{"formula": "Ca2MnPd3As4", "sg": "P-4m2", "case": "Cd substituting for Ca, 1 in 8", "xc": "r²SCAN+rVV10", "electronic DOS in a window of about ±0.4 eV centered on the Fermi energy [states/eV per atom]": 0.377, "electron spin polarization in an energy window around E_F [%]": 12.82, "largest local magnetic moment (spin contribution) [Bohr magnetons]": 4.079}
{"formula": "B2CS", "sg": "I-42d, tetragonal", "case": "(1 1 0) slab, thickness t = 5.8 Å", "xc": "r²SCAN+rVV10", "theoretical bandgap energy [eV]": 1.3}
{"formula": "VH4O2Cl2", "sg": "C2/m, monoclinic", "xc": "DD-r²SCANH", "remark": "not the ground state", "largest local magnetic moment (spin contribution) [Bohr magnetons]": 2.695}
{"formula": "barium metatitanate", "sg": "C2221, orthorhombic", "case": "bismuth substituting for barium (Bi_Ba) (site 1 of 2), 1 out of 6", "xc": "SevenNet-0+D3(BJ) (machine-learned potential)", "substitution energy [eV]": 4.8}
{"formula": "ZrNiGe", "sg": "Pnma, orthorhombic", "xc": "r2SCAN", "formation energy from the elements [eV per atom]": -0.8}
{"formula": "Pd2AuAgSn4", "sg": "P-3m1, trigonal", "xc": "HSE06", "electronic DOS in a window of about ±0.2 eV centered on the Fermi energy [states/eV per atom]": 0.304}
{"formula": "Cs2Li3At5", "sg": "C2/m, monoclinic", "case": "lead substituting for lithium (Pb_Li) (6-fold site), 1 out of 9", "xc": "HSE06", "unit-cell edge length a [Å]": 17.21, "b-axis lattice constant [Å]": 4.873, "length of lattice vector c [Å]": 11.64, "avg. dopant–NN distance (6 neighbors) [Å]": 3.541, "lattice volume change on a per-atom basis [%]": 2.581}
{"formula": "HfZr2NbN4", "sg": "R-3m", "case": "(11-20) surface, 8.0 Å film", "xc": "optB88-vdW", "work function [eV]": 3.6}
{"formula": "Cr2ZrS4", "sg": "C2/m, monoclinic", "case": "(0 0 1) slab, thickness t = 10.8 Å", "xc": "PBEsol", "electronic DOS in a window of about ±0.2 eV centered on the Fermi energy [states/eV per atom]": 0.513, "electron spin polarization in an energy window around E_F [%]": 38.35, "largest local magnetic moment (spin contribution) [Bohr magnetons]": 2.722}
{"formula": "Ba5Sr2", "sg": "R-3m, rhombohedral", "xc": "PBEsol", "theoretical bandgap energy [eV]": 0.0}
{"formula": "aluminum orthoniobate", "sg": "C2/c, monoclinic", "case": "(0 1 0) slab, thickness t = 5.0 Å", "xc": "HSE06", "surface formation energy [J/m^2]": 1.5}
{"formula": "Sr2AuN", "sg": "R-3m, rhombohedral", "case": "(11-20) slab, thickness t = 3.8 Å", "xc": "HSE06", "E_vac − E_CBM [eV]": 1.7}
{"formula": "Sc4CNSe2", "sg": "P2/m", "case": "neutral Sc vacancy (next to 2 C and 1 N), 32-atom cell", "xc": "r²SCAN+SOC", "electronic DOS in a window of about ±0.4 eV centered on the Fermi energy [states/eV per atom]": 0.163}
{"formula": "Ti4WIn3", "sg": "P4/mmm, tetragonal", "case": "neutral indium antisite on the tungsten site (In_W), 32-atom simulation cell, with respect to the elemental phases", "xc": "r2SCAN", "E_f [eV]": 0.2}
{"formula": "TaMoTe4", "sg": "Pmn21, orthorhombic", "case": "2D sheet, number of layers: 1", "xc": "rVV10", "work function [eV]": 5.0}
{"formula": "orthorhombic MgGeN2", "sg": "Pna21", "case": "W substituting for Mg, 1 in 8", "xc": "r²SCAN+D3(BJ)", "remark": "doubtful: differences from other cells or methods may come from unequal k-meshes, smearings or other settings", "largest local magnetic moment (spin contribution) [Bohr magnetons]": 0.887}
{"formula": "HfGe", "case": "(001) slab, approximately 10 Å thick", "xc": "r2SCAN", "electronic DOS in a window of about ±0.2 eV centered on the Fermi energy [states/eV per atom]": 0.285}
{"formula": "BaSrMg2Bi4", "sg": "I4mm, tetragonal", "case": "lead substituting for bismuth (Pb_Bi) (site 2 of 3), 1 out of 20", "xc": "PBEsol", "remark": "doubtful", "substitution energy [eV]": 1.0}
{"formula": "wurtzite MgSe", "sg": "P63mc", "case": "Cr substituting for Mg, 1 in 24", "xc": "r2SCAN", "theoretical E_gap (HOMO-LUMO) [eV]": 0.638}
{"formula": "CuSn2", "sg": "Pnma, orthorhombic", "case": "(1 0 0) slab, thickness t = 10.7 Å", "xc": "HSE06", "remark": "doubtful: it includes the strain energy of another functional's geometry", "surface formation energy [J/m^2]": 0.6}
{"formula": "Zn2VO4", "sg": "C2/m", "case": "(100) surface, 10.2 Å film", "xc": "PBEsol", "E_vac − E_CBM [eV]": 4.4}
{"formula": "YPt3As", "sg": "I4mm", "case": "(100) surface, 6.0 Å film", "xc": "HISS", "remark": "doubtful: it includes the strain energy of another functional's geometry", "surface formation energy [J/m^2]": 1.6}
{"formula": "RhTaO4", "sg": "P2/c, monoclinic", "xc": "WC", "theoretical maximum bandgap in the neighbourhood of the Fermi energy [eV]": 0.474, "theoretical E_gap (HOMO-LUMO) [eV]": 0.474}
{"formula": "ScAuO3", "sg": "Cmmm", "case": "neutral Li interstitial, 30-atom cell, from the pure elements", "xc": "AM05", "remark": "doubtful: it includes the strain energy of another functional's geometry", "E_f [eV]": -2.0}